compound & symmetry & system & method & result & lab value \\
\hline
MgPt8 & I4/mmm & (110) surface, 11.7 Å film & PBEsol & γ$_{surf}$ 2.17 J/m^2 & - \\
Bi$_2$FeF$_8$ & C2/m & (001) face, t$_{film}$ = 8.8 Å & HSE06 & E$_{vac}$ − E$_{VBM}$ 4.64 eV & - \\
Sc$_2$BaS$_3$ & P-3m1 & (11-20) face, t$_{film}$ = 3.8 Å & r²SCAN & average nearest-neighbor distance 2.582 Å; slab thickness between the outermost nuclei 2.616 Å; minimum distance between any two atoms 2.485 Å & - \\
Sc$_2$RbF$_7$ & Cmmm & - & PBEsol & static dielectric constant 9.1 & - \\
Ni$_3$PtSi$_4$ & P2$_1$/m & (010) face, t$_{film}$ = 3.4 Å & PBEsol & vacuum work function 4.95 eV & - \\
copper indium ditelluride & Pmn2$_1$ & (100) face, t$_{film}$ = 4.4 Å & HISS+SOC & theoretical min. direct gap 1.681 eV & bulk CuInTe2 (chalcopyrite, I-42d): band gap 0.95 eV (298 K) \\
CuSc$_2$Y & Cmcm & neutral scandium vacancy defect, vs. pure elements, 32 atoms/cell & r²SCAN & E$_f$ 2.01 eV & - \\
IrNi3Se8 & P-3m1 & sheet, 3 layers & PBEsol & theoretical energy gap 0.00 eV & - \\
PbCdSnTe3 & Imm2 & (100) surface, 4.4 Å film & r²SCAN & γ$_{surf}$ 0.19 J/m^2 & - \\
In$_6$TiSc$_5$ & Immm & - & r²SCAN & E$_{form}$ -0.53 eV/atom & - \\
calcium metagermanate perovskite & Pnma & gallium dopant on a germanium site, 1 of 8 replaced & PBEsol & substitutional energy 1.35 eV & - \\
copper antimony disulphide & P-1 & cobalt dopant on a copper site (2-fold site), 1 of 8 replaced & HSE06 & theoretical max. energy gap near E$_F$ 0.202 eV; theoretical E$_{gap}$ (HOMO-LUMO) 0.202 eV & undoped CuSbS2 (phase not stated): band gap 1.55 eV (300 K, indirect, optical absorption) \\